A (1 1 0) slab of MgPtNiAl (No. 216) (4.3-Å-thick slab) was studied in DFT-PBEsol (remark: doubtful), where its density of states N(E) averaged over approximately E_F ± 0.2 eV equals 0.556 states/eV per atom.
The (11-20) surface of ZrTi3C2S2 (P3m1) (4.8 Å film) was studied in DFT (LDA), where its density of states N(E) averaged over approximately E_F ± 0.2 eV equals 0.499 states/eV per atom.
FeB2 (P63/mmc) was studied in rev-vdW-DF2, where its density of states N(E) averaged over approximately E_F ± 0.2 eV equals 0.460 states/eV per atom.
Within DFT-PBEsol, a (1 1 0) slab of LaUAs2 (No. 123) (11.8-Å-thick slab) is found to have a density of states N(E) averaged over approximately E_F ± 0.2 eV of 1.998 states/eV per atom, a spin polarization P close to the Fermi level of 82.73 % and a largest single-site spin moment (m_max) of 2.186 μB.
Within DFT-PBEsol, a (101) film of Ti4PtZn (about 9 Å thick) is found to have a density of states N(E) averaged over approximately E_F ± 0.2 eV of 1.031 states/eV per atom.
Within DFT-HSE06, a (1 1 0) slab of MgScNiCu (No. 216) (4.4-Å-thick slab) is found to have a density of states N(E) averaged over approximately E_F ± 0.2 eV of 0.635 states/eV per atom.
A (11-20) slab of Ba2Pd6GaAl (No. 148) (6.6-Å-thick slab) was studied in DFT-r2SCAN, where its density of states N(E) averaged over approximately E_F ± 0.2 eV equals 0.438 states/eV per atom.
Within DFT (LDA), a (1 1 0) slab of Ag4Cu (No. 123) (6.1-Å-thick slab) is found to have a density of states N(E) averaged over approximately E_F ± 0.2 eV of 0.318 states/eV per atom.